{"formula": "Si2H6 on Si-terminated TaSi2(10-12) with 7.9 preadsorbed CH3O per nm²", "case": "simulation cell of 1.53 nm² in the surface plane", "xc": "RPBE//rev-vdW-DF2", "remark": "the same calculation in rev-vdW-DF2 missed its lab check on clean surfaces; the surface itself rearranges; the layer rearranges into a lower form than its reference; an adsorbed state may be short-lived; it may split as it lands; the layer has a lower arrangement that the search missed; the search may have missed a lower arrangement of the layer; may include a further rebuilding of the surface", "adsorption energy (negative values indicate binding) [eV]": 0.17}
{"formula": "MoO2Cl2 on Si-terminated Mo3Si(110) with 3.7 preadsorbed N(CH3)2 per nm²", "case": "simulation cell of 1.35 nm² in the surface plane", "xc": "optB88-vdW//rev-vdW-DF2", "remark": "the same calculation in rev-vdW-DF2 missed its lab check on clean surfaces; the layer rearranges into a higher form than its reference, and a lower one may exist; the search may have missed a lower arrangement of the layer", "adsorption energy (negative values indicate binding) [eV]": -2.53}
{"formula": "CoCp(CO)2 adsorbed on Si-terminated CoSi2(111) precovered with 2.7 N(CH3)2 per nm²", "case": "simulation cell of 1.49 nm² in the surface plane", "xc": "RPBE//rev-vdW-DF2", "remark": "the same calculation in rev-vdW-DF2 missed its lab check on clean surfaces", "adsorption energy (negative values indicate binding) [eV]": 0.66, "change in adsorbate binding energy from the clean surface (positive = weakened, negative = strengthened) [eV]": 0.61}
{"formula": "Si3H8 adsorbed on Si-terminated PtSi(011) (axes b < a < c) precovered with 4.4 PF3 per nm²", "case": "simulation cell of 1.58 nm² in the surface plane", "xc": "RPBE//rev-vdW-DF2", "remark": "the same calculation in rev-vdW-DF2 missed its lab check on clean surfaces; the layer has a lower arrangement that the search missed; the search may have missed a lower arrangement of the layer", "adsorption energy (negative values indicate binding) [eV]": 0.52, "change in adsorbate binding energy from the clean surface (positive = weakened, negative = strengthened) [eV]": 0.23}
{"formula": "SiH3(NiPr2) adsorbed on hydroxylated bixbyite In2O3(111), with 3.4 bridging OH per nm²", "case": "coverage 0.56 per nm², intact", "xc": "ωB97M-V//r²SCAN+rVV10", "remark": "not checked against measurements; at best metastable, as a reacted form is lower in r2SCAN+rVV10; a bond of the surface opens", "E_ads (negative for stable adsorption) [eV]": -0.99}
{"formula": "N2H4 adsorbed on Ru(0001) with an Cl precoverage of 5.9 nm⁻²", "case": "simulation cell of 1.02 nm² in the surface plane", "xc": "RPBE//rev-vdW-DF2", "remark": "the same calculation in rev-vdW-DF2 missed its lab check on clean surfaces", "adsorption energy (negative values indicate binding) [eV]": -0.89, "change in adsorbate binding energy from the clean surface (positive = weakened, negative = strengthened) [eV]": -0.10}
{"formula": "fluorinated α-Al2O3(1-102) (8.2 nm⁻² terminal F, 8.2 nm⁻² bridging F) with adsorbed CO", "case": "intact molecule, surface coverage 0.82 nm^-2", "xc": "ωB97M-V//r²SCAN+rVV10", "remark": "not checked against measurements; the surface is metastable, as it has a lower form", "E_ads (negative for stable adsorption) [eV]": -0.19}
{"formula": "RuCp2 adsorbed on hydroxylated MgO(111), with 13.1 bridging OH per nm²", "case": "intact molecule, surface coverage 1.09 nm^-2", "xc": "ωB97M-V//r²SCAN+rVV10", "remark": "not checked against measurements", "E_ads (negative for stable adsorption) [eV]": -0.68}
{"formula": "MoO2Cl2 on Mo(321) with 12.6 preadsorbed NH per nm²", "case": "simulation cell of 1.11 nm² in the surface plane", "xc": "optB88-vdW//rev-vdW-DF2", "remark": "the same calculation in rev-vdW-DF2 missed its lab check on clean surfaces; a bond is so stretched that an adsorbate may be little more than its pieces; it may split as it lands", "adsorption energy (negative values indicate binding) [eV]": -3.51}
{"formula": "AlCpI2 adsorbed on Al-terminated Ni2Al3(10-11)", "xc": "RPBE//rev-vdW-DF2", "remark": "the same calculation in rev-vdW-DF2 missed its lab check; an adsorbate's ring lies on the surface, and has nearly left its metal; some starts fell apart, so it may be short-lived", "adsorption energy (negative values indicate binding) [eV]": -1.32, "formation energy (reference phases: Al(s), CH4(g), HI(g), H2(g)) [eV]": 3.30}
{"formula": "Ta(CH3)3Cl2 on Al-terminated Al3Ta(110) with 5.0 preadsorbed C2H5 per nm²", "case": "simulation cell of 1.4 nm² in the surface plane", "xc": "RPBE//rev-vdW-DF2", "remark": "the same calculation in rev-vdW-DF2 missed its lab check on clean surfaces", "adsorption energy (negative values indicate binding) [eV]": 0.26}
{"formula": "SiF2I2 adsorbed on tetragonal MoSi2(110) with mixed Mo/Si termination", "xc": "optB88-vdW//rev-vdW-DF2", "remark": "the same calculation in rev-vdW-DF2 missed its lab check", "adsorption energy (negative values indicate binding) [eV]": -2.19, "formation energy referenced to gas-phase HF, SiH4, HI and H2 [eV]": -6.09}
{"formula": "Al(CH3)Cl2 adsorbed on the Al/Ru-terminated RuAl(110) surface", "xc": "r²SCAN+rVV10//rev-vdW-DF2", "remark": "the same calculation in rev-vdW-DF2 missed its lab check; the slab's lower magnetic state isn't used", "adsorption energy (negative values indicate binding) [eV]": -2.42, "formation energy (reference phases: Al(s), CH4(g), HCl(g), H2(g)) [eV]": -3.97}
{"formula": "RuO4 adsorbed on bare GaN(10-10)", "case": "coverage 1.01 per nm², intact", "xc": "HSE06-D3//r²SCAN+rVV10", "remark": "not checked against measurements; the gap nearly closes, so it's sensitive to the cell and method; at best metastable, as a reacted form is lower in r2SCAN+rVV10", "E_ads (negative for stable adsorption) [eV]": -2.13}
{"formula": "RuO4 on Si0.5Ge0.5(100) where every dimer has OH on its Si atom and H on its Ge atom, these alternating sides along the row", "case": "intact molecule, surface coverage 0.82 nm^-2", "xc": "rev-vdW-DF2//r²SCAN+rVV10", "remark": "not checked against measurements; one random arrangement of the alloy; at best metastable, as a reacted form is lower in r2SCAN+rVV10; a bond of the surface opens", "E_ads (negative for stable adsorption) [eV]": -2.13}
{"formula": "Pt(MeCp)Me3 adsorbed on Ge(100)-(2×1), with one OH and one H on each dimer, and every OH on the same side of the row", "case": "intact molecule, surface coverage 0.78 nm^-2", "xc": "RPBE-D3//r²SCAN+rVV10", "remark": "not checked against measurements", "E_ads (negative for stable adsorption) [eV]": -0.64}
{"formula": "ZrCl4 adsorbed on bare tetragonal SrTiO3(001) with SrO termination", "case": "intact molecule, surface coverage 0.83 nm^-2", "xc": "r²SCAN+rVV10", "remark": "not checked against measurements; the real surface's reconstruction is left out; a bond of the surface opens", "E_ads (negative for stable adsorption) [eV]": -4.58}
{"formula": "SiHI3 adsorbed on Ni-terminated δ-Ni2Si(100) (axes b < a < c) precovered with 15.3 Si per nm²", "case": "1.05 nm² cell", "xc": "RPBE//rev-vdW-DF2", "remark": "the same calculation in rev-vdW-DF2 missed its lab check on clean surfaces", "adsorption energy (negative values indicate binding) [eV]": 0.37}
{"formula": "adsorbed AlI3 on the Al-terminated (001) surface of θ-CuAl2 with a 1-dimethylamino-2-propoxide (dmap) precoverage of 2.2 per nm²", "case": "1.83 nm² cell, dmap: 1-dimethylamino-2-propoxide", "xc": "optB88-vdW//rev-vdW-DF2", "remark": "the same calculation in rev-vdW-DF2 missed its lab check on clean surfaces; the surface itself rearranges", "adsorption energy (negative values indicate binding) [eV]": -2.30}
{"formula": "SiH3N(CH3)2 adsorbed on Si-terminated tetragonal WSi2(112) precovered with 18.5 W per nm²", "case": "1.24 nm² cell", "xc": "rev-vdW-DF2", "remark": "this method missed its lab check on clean surfaces; a pose with a barely broken bond is lower; an adsorbed state may be short-lived; it may split as it lands; the layer is metastable", "adsorption energy (negative values indicate binding) [eV]": -3.92}
{"formula": "cyclo[CH(SiH3)CHCHCHCH] adsorbed on Si-terminated HfSi(210) (axes b < c < a)", "xc": "RPBE//rev-vdW-DF2", "remark": "the same calculation in rev-vdW-DF2 missed its lab check", "adsorption energy (negative values indicate binding) [eV]": -0.60, "formation energy relative to SiH4(g), CH4(g) and H2(g) [eV]": 6.08}
{"formula": "W(CO)6 on the bare (111) surface of bixbyite Y2O3", "case": "intact molecule, surface coverage 0.52 nm^-2", "xc": "HSE06-D3//r²SCAN+rVV10", "remark": "not checked against measurements", "E_ads (negative for stable adsorption) [eV]": -2.28}
{"formula": "I adatom added to Ni/Si-terminated NiSi(111) precovered with I at 5.2 nm⁻²", "case": "simulation cell of 1.16 nm² in the surface plane", "xc": "r²SCAN+rVV10//rev-vdW-DF2", "remark": "the same calculation in rev-vdW-DF2 missed its lab check on clean surfaces; the layer rearranges into a higher form than its reference, and a lower one may exist", "adsorption energy (negative values indicate binding) [eV]": -1.86, "change in adsorbate binding energy from the clean surface (positive = weakened, negative = strengthened) [eV]": 1.05}
{"formula": "SiH2Cl2 adsorbed on Si-terminated RhSi(011) (MnP type, axes b < a < c) carrying 12.6 preadsorbed Si per nm²", "case": "simulation cell of 1.58 nm² in the surface plane", "xc": "rev-vdW-DF2", "remark": "this method missed its lab check on clean surfaces; the search may have missed a lower arrangement of the layer", "adsorption energy (negative values indicate binding) [eV]": -0.42}
{"formula": "adsorbed Br atom on the Al-terminated Al3Ti(110) surface precovered with 5.7 Al(CH3)/nm²", "case": "simulation cell of 1.4 nm² in the surface plane", "xc": "optB88-vdW//rev-vdW-DF2", "remark": "the same calculation in rev-vdW-DF2 missed its lab check on clean surfaces; an adsorbed state may be short-lived; the layer has a lower arrangement that the search missed; the search may have missed a lower arrangement of the layer", "adsorption energy (negative values indicate binding) [eV]": -3.36, "change in adsorbate binding energy from the clean surface (positive = weakened, negative = strengthened) [eV]": -0.13}
{"formula": "Cl adatom on Ni-precovered, Si-terminated NiSi2(111) (15.6 Ni/nm²)", "case": "simulation cell of 1.15 nm² in the surface plane", "xc": "RPBE//rev-vdW-DF2", "remark": "the same calculation in rev-vdW-DF2 missed its lab check on clean surfaces", "adsorption energy (negative values indicate binding) [eV]": -2.77, "change in adsorbate binding energy from the clean surface (positive = weakened, negative = strengthened) [eV]": 0.44}
{"formula": "SiH3(NiPr2) adsorbed on bare Al(111)", "case": "coverage 0.91 per nm², intact", "xc": "r²SCAN+rVV10", "remark": "this method missed its lab check", "E_ads (negative for stable adsorption) [eV]": -0.53}
{"formula": "(CH3)3CNH2 on Rh(111) with 7.9 preadsorbed CO per nm²", "case": "simulation cell of 1.01 nm² in the surface plane", "xc": "r²SCAN+rVV10//rev-vdW-DF2", "remark": "the same calculation in rev-vdW-DF2 missed its lab check on clean surfaces; the slab's lower magnetic state isn't used", "adsorption energy (negative values indicate binding) [eV]": -2.17, "change in adsorbate binding energy from the clean surface (positive = weakened, negative = strengthened) [eV]": -0.50}
{"formula": "CH3CHCH2 adsorbed on the Si/Ti-terminated Ti5Si3(0001) surface", "xc": "optB88-vdW//rev-vdW-DF2", "remark": "the same calculation in rev-vdW-DF2 missed its lab check; the program warned about an electronic state", "adsorption energy (negative values indicate binding) [eV]": -1.81, "ΔE_form (ref. CH4(g) and H2(g)) [eV]": 0.99}
{"formula": "Si3H8(ads) on TiSi2(111) (C54 phase, Si-terminated, precovered with N(CH3)2 at 3.7 × 10¹⁴ cm⁻²)", "case": "simulation cell of 1.36 nm² in the surface plane", "xc": "rev-vdW-DF2", "remark": "this method missed its lab check on clean surfaces; an adsorbed state may be short-lived; it may split as it lands", "adsorption energy (negative values indicate binding) [eV]": -0.42}
{"formula": "ScCl3 on Al/Sc-terminated Al3Sc(111) with 8.6 preadsorbed CH3 per nm²", "case": "simulation cell of 1.16 nm² in the surface plane", "xc": "rev-vdW-DF2", "remark": "this method missed its lab check on clean surfaces; the layer rearranges into a higher form than its reference, and a lower one may exist", "adsorption energy (negative values indicate binding) [eV]": -1.41}
{"formula": "CH3CH(CH3)NCH2 surface species on a NiAl(100) slab with aluminum termination", "xc": "RPBE//rev-vdW-DF2", "remark": "the same calculation in rev-vdW-DF2 missed its lab check", "adsorption energy (negative values indicate binding) [eV]": -1.66, "formation energy relative to CH4(g), NH3(g) and H2(g) [eV]": 3.08}